According to HISS, tin on the gallium site with added fluorine near the interface of a-Al2O3 on a-InGaZnO4 (distance from interface 1 into the amorphous InGaZnO4: 2.5 Å) (remark: one site in one model; shallow levels aren't counted; includes a wider rearrangement of the stack) has a stable defect charge from VBM to CBM of amorphous InGaZnO4 of 0.00 e.
According to HSE06, extra H atom at an interstitial site near the amorphous SiO2/amorphous InGaZnO4 interface (6.0 Å from interface 2 in a-SiO2, bonded to 1 O for q = +1 and to 1 Si for q = -1) (remark: one site in one model; shallow levels aren't counted; its depth differs with its charge) has a stable defect charge from VBM to CBM of amorphous InGaZnO4 of 1 e.
At the HISS level, extra H atom at an interstitial site near the amorphous HfO2/amorphous InGaZnO4 interface (5.2 Å from interface 1 in a-HfO2, bonded to 1 O for q = +1 and to 2 Hf for q = -1) (remark: one site in one model; shallow levels aren't counted) shows a stable defect charge from VBM to CBM of amorphous InGaZnO4 of 1 e.